Computed values

PBEsol (partly with r²SCAN force constants) + T-matrix and Boltzmann transport gives an arsenic substitutional on silicon (As_Si) in 4H-silicon carbide (4H polytype, quasicubic silicon site, +1 charge state, defect density 1 × 10²⁰ cm⁻³, without phonon-electron scattering) (remark: the same calculation in r2SCAN missed its lab check on dopants that give free carriers; the defect's scattering is probably a little low) a lattice thermal conductivity perpendicular to the c axis at 300 K of 228 W/m-K and a κL ∥ c at 300 K of 203 W/m-K. r²SCAN + T-matrix and Boltzmann transport gives interstitial O in wurtzite AlN (P63mc) (neutral, 1e20 defects/cm³, averaged over directions) (remark: this method missed its lab check) a lattice thermal conductivity at 300 K with a boundary scattering length of 20 nm of 30.4 W/m-K, a lattice thermal conductivity at 300 K with a boundary scattering length of 100 nm of 66.7 W/m-K and a lattice thermal conductivity at 300 K with a boundary scattering length of 1000 nm of 118 W/m-K. r²SCAN + T-matrix and Boltzmann transport gives a calcium substitutional on zinc (Ca_Zn) in B4 zinc oxide (charge state 0, defect concentration 1×10²⁰ cm⁻³, orientational average) (remark: this method missed its lab check) a phonon thermal conductivity at 300 K with the defect's mass mismatch but unchanged force constants of 46.1 W/m-K and a lattice thermal conductivity at 300 K with defect scattering from force-constant changes only of 36.2 W/m-K. r²SCAN + T-matrix and Boltzmann transport predicts that a molybdenum substitutional on gallium (Mo_Ga) in α-gallium oxide (q = +3, defect density 1×10²⁰ cm⁻³, without phonon-carrier scattering, orientational average) (remark: this method missed its lab check on dopants that give free carriers; the defect's scattering is probably a little low; the change in the bonds probably reaches beyond the atoms calculated) has a lattice thermal conductivity at 300 K with defect scattering from force-constant changes only of 13.6 W/m-K. HSE06 (partly with r²SCAN force constants) + T-matrix and Boltzmann transport gives a carbon substitutional on indium (C_In) in zincblende indium phosphide (#216) (neutral charge state, spin S = 1/2, off-site relaxation of carbon) (remark: the same calculation in r2SCAN missed its lab check; leaves out scattering by the defect's spin or reorientation) a 300 K lattice thermal conductivity at a defect density of 1E17 cm-3 of 71.3 W/m-K, a kL (300 K, defect conc. 1e18 cm⁻³) of 68.2 W/m-K, a phononic thermal conductivity at 300 K with 1 × 10¹⁹ defects per cubic centimetre of 51.1 W/m-K, a lattice heat conductivity for 1 × 10²⁰ defects per cubic centimetre at 300 K of 23.4 W/m-K and a phonon heat conductivity for 1 × 10²¹ defects per cubic centimeter at 300 K of 9.48 W/m-K. PBEsol (partly with r²SCAN force constants) + T-matrix and Boltzmann transport gives Co on C's site in C (Fd-3m) (charge +1, no free-carrier scattering, 1e20 defects/cm³) (remark: the same calculation in r2SCAN missed its lab check on dopants that give free carriers; from a small supercell, whose images affect the defect strongly) a lattice thermal conductivity at 300 K with a boundary scattering length of 20 nm of 65.2 W/m-K, a lattice thermal conductivity at 300 K with a boundary scattering length of 100 nm of 179 W/m-K and a lattice thermal conductivity at 300 K with a boundary scattering length of 1000 nm of 350 W/m-K. HSE06 (partly with r²SCAN force constants) + T-matrix and Boltzmann transport predicts that P on Al's site in zinc-blende AlAs (F-43m) (neutral, 1e20 defects/cm³) (remark: the same calculation in r2SCAN missed its lab check; from a small supercell, whose images affect the defect strongly; the force constants are rough) has a lattice thermal conductivity at 300 K with a boundary scattering length of 20 nm of 6.59 W/m-K, a lattice thermal conductivity at 300 K with a boundary scattering length of 100 nm of 12.2 W/m-K and a lattice thermal conductivity at 300 K with a boundary scattering length of 1000 nm of 17.9 W/m-K. HSE06 (partly with r²SCAN force constants) + T-matrix and Boltzmann transport predicts that Zn substituting for B in zinc-blende BN (charge state -1, free-carrier scattering neglected, defect concentration 1 × 10²⁰ cm⁻³) (remark: the same calculation in r2SCAN missed its lab check on dopants that give free carriers; the defect's scattering is probably a little low) has a lattice thermal conductivity at 300 K with a boundary scattering length of 20 nm of 57.7 W/m-K, a lattice thermal conductivity at 300 K with a boundary scattering length of 100 nm of 140 W/m-K and a lattice thermal conductivity at 300 K with a boundary scattering length of 1000 nm of 241 W/m-K.